| crystal | space group | system | theory | result | measured |
|---|---|---|---|---|---|
| In$_5$P$_2$As$_2$Sb | Cm, No. 8 | [100] axis strained uniaxially by -0.8% | PBEsol | lowest zone-center optical phonon frequency (negative if imaginary) 38.17 cm⁻¹ | - |
| VCu$_3$ | Fm-3m, No. 225 | - | HSEsol | lowest zone-center optical phonon frequency (negative if imaginary) 185.6 cm⁻¹ | - |
| pyrochlore-type scandium pyrosilicate | - | under biaxial strain of -2% in the (111) plane | r²SCAN+D3(BJ)-ATM | lowest zone-center optical phonon frequency (negative if imaginary) -25.77 cm⁻¹; relative permittivity ε$_r$ (electronic contribution, averaged over directions) 4.088; static refractive index n(0) averaged over directions 2.022; refractive index difference n$_e$ − n$_o$ 0.004 | unstrained Sc2Si2O7 (thortveitite, C2/m): refractive index 1.756 (single crystal, at 589 nm, least principal value) |
| MoCu$_4$ | R-3m, No. 166 | lattice parameters set to MoPd$_4$ values | r2SCAN | lowest zone-center optical phonon frequency (negative if imaginary) 48.12 cm⁻¹ | - |
| half-Heusler TiPtGe | F-43m, No. 216 | under biaxial strain of +1.6% in the (001) plane, other dimensions fixed | PBEsol | lowest zone-center optical phonon frequency (negative if imaginary) 186.2 cm⁻¹ | - |
| TaMnRu$_2$ | P4/mmm, No. 123 | - | PBEsol | lowest zone-center optical phonon frequency (negative if imaginary) 122.2 cm⁻¹ | - |
| PbCdSn$_2$Se$_4$ | C2/m, No. 12 | - | PBEsol | lowest zone-center optical phonon frequency (negative if imaginary) 51.01 cm⁻¹ | - |
| chalcopyrite MgSiAs2 | I-42d | - | r²SCAN+D3(BJ)-ATM | lowest zone-center optical phonon frequency (negative if imaginary) 84.43 cm⁻¹; relative permittivity ε$_r$ (electronic contribution, averaged over directions) 8.654; static refractive index n(0) averaged over directions 2.942 | - |
| TaCoAl | Imma, No. 74 | - | HSE06 | lowest zone-center optical phonon frequency (negative if imaginary) 54.46 cm⁻¹ | - |
| Nb$_3$TiC$_2$N$_2$ | Pmm2, No. 25 | - | PET-OMat-S (machine-learned potential) | lowest zone-center optical phonon frequency (negative if imaginary) 107.5 cm⁻¹ | - |
| Ta$_2$V$_3$Fe | R-3m, No. 166 | - | HSE12s | lowest zone-center optical phonon frequency (negative if imaginary) 132.6 cm⁻¹ | - |
| In$_4$BiSb$_2$Se | I-42m, No. 121 | under biaxial strain of +2% in the (100) plane | r2SCAN | lowest zone-center optical phonon frequency (negative if imaginary) 34.52 cm⁻¹ | - |